When RaLi2GeTe2Se2 [Fmm2] is calculated with MS0 (remark: doubtful: it includes the strain energy of another functional's geometry), the alloy formation enthalpy from the I-42m parent compounds Li2RaGeSe4 and Li2RaGeTe4 is 17.08 meV/atom.